DFT results

formula  space group  theory  remark  result
rhombohedral Ca$_4$N$_2$HBr  R$\bar{3}$m, no. 166  PBEsol+D3  -  volume 17.3 Å3/atom
tetragonal Nb$_2$Ge  I4/mcm, no. 140  GGA-PBEsol  without LO-TO splitting  highest phonon wavenumber at q = 0 (without LO–TO splitting) 305 cm⁻¹